DFT (r2SCAN) run on two H trapped at one O vacancy in amorphous In–Zn–O with an In:Zn cation ratio of 2:1, averaged across sites (remark: a learned potential made the glass; not checked against measurements) finished: insertion energy per H into the vacancy from H₂ gas, empty charge state 0, filled charge state 0, E_F = CBM (negative means favourable) = 0.16 eV, insertion energy per H into the vacancy from H₂ gas, empty charge state +2, filled charge state 0, E_F = CBM (negative means favourable) = 0.84 eV